Simulation summary

When CaNi2In2 intermetallic (space group No. 12) is calculated with TM (remark: doubtful: it includes the strain energy of another functional's geometry), the E_f is -0.22 eV/atom.
We ran vdW-DF-cx on K2SrZn2S4 (space group C2/m) (remark: doubtful: it includes the strain energy of another functional's geometry) and found that its E_f is -1.34 eV/atom.